Calculated properties

With one-shot HSE06 on r²SCAN+rVV10 orbitals and geometries, we obtain for a free-standing (-111) slab of monoclinic (P21/c) Hf0.5Zr0.5O2 with 6 cation layers (Hf and Zr in alternate planes, bare, doped with 1 Sr for Hf and 1 O vacancy per 44 Å² cell, dopants in the outermost cation layer) (remark: not checked against measurements) a solution energy E_sol referenced to NaCl-type SrO and monoclinic HfO2 of -0.935 eV per Sr.

Calculations on a free-standing (-111) slab of monoclinic (P21/c) ZrO2 with 6 cation layers (Zr-site Sr doping in the outermost metal layer, 1 Sr and 1 vacant O site per 44 Å² of film, uncapped) with r²SCAN on r²SCAN+rVV10 geometries (remark: not checked against measurements) yield a solution energy E_sol referenced to NaCl-type SrO and monoclinic ZrO2 of -0.867 eV per Sr and an E_vac offset change vs. undoped film (dopant-side face − far face) of -1.25 eV.